Simulation summary

Crystal, Space group, Case, Theory, Remark, Result
"AlN:Sc (27.1 cat%), layered hexagonal structure with the layers fixed flat", -, "clamped to the wurtzite phase's (0001) plane at +1% biaxial strain, one quasi-random Al35Sc13N48 cell", r2SCAN+rVV10, -, mean net Bader charge of Al 2.52 e; mean net Bader charge of Sc 1.85 e; mean net Bader charge of N -2.34 e
CuAu-ordered GaAlAs₂, No. 115, "titanium interstitial defect, an ordered alloy", r2SCAN with HSE06 band edges, a lower state may be missing; a further charge may be stable, highest stable defect charge state 2 e; minimum stable charge state 0.00 e
"CO(ads) on Al₃Sc(111), mixed Al–Sc termination", -, 1.16 nm² cell, rev-vdW-DF2, not checked against measurements; at best metastable in rev-vdW-DF2, integral adsorption energy per adsorbate at 0.9 nm⁻² (negative if bound) -1.16 eV; integral adsorption energy per adsorbate at 12.1 nm⁻² (negative if bound) -0.73 eV; integral adsorption energy per adsorbate at 13.8 nm⁻² (negative if bound) -0.65 eV
additional Cl atom in a-WN, -, "in one cell, at the most stable site, with nearby atoms W 2.43, W 2.58, N 2.79 Å away", r2SCAN, "a most stable site has a host atom moved to another place, and a lower one may have been missed; a learned potential made the glass", "vibration frequency of the softest of the three chlorine modes in a static host 198 1/cm; frequency of the second-lowest of the three chlorine vibrational modes with the host held fixed 232 1/cm; Cl vibrational frequency (frozen host, highest of three modes) 312 1/cm"
an adlayer of atomic Br on Sc/Si-terminated ScSi(010) (axes c < a < b), -, 1.16 nm² cell, rev-vdW-DF2, at best metastable in rev-vdW-DF2; the program warned about an electronic state, "work function at an adsorbate density of 9.5 nm⁻² 5.62 eV; q_Bader per adsorbate (average, 9.5 nm⁻²) -0.55 e"
Mo, Im-3m, "S trapped at a vacancy, vacancies in equilibrium, under 1 bar of S2, if no compound forms", PBEsol on rescaled r2SCAN geometries, not checked against measurements, common logarithm of the equilibrium S-to-host atom ratio in solid solution at 100 °C -4.1; common logarithm of the equilibrium S-to-host atom ratio in solid solution at 400 °C -3.7; common logarithm of the equilibrium S-to-host atom ratio in solid solution at 800 °C -3.4
Co, No. 194, "freestanding 0.58-nm-diameter nanowire oriented along the [0001] direction, 10 atoms per repeat", RPBE on rescaled PBEsol geometries, not checked against measurements, excess energy with respect to bulk at 0 K 1.091 eV atom⁻¹; effective surface energy γ_eff at 0 K (excess energy per nominal area) 2.32 J m⁻²
gas-phase reaction MoHF4 → MoF3 + HF, -, -, PBE0-D3(BJ), not checked against measurements, "heat of reaction at 298 K (ΔH, negative if exothermic) 50.2 kJ mol⁻¹; entropy of reaction, ΔS_rxn (T = 298 K, P = 1 bar) 146 J/(mol K)"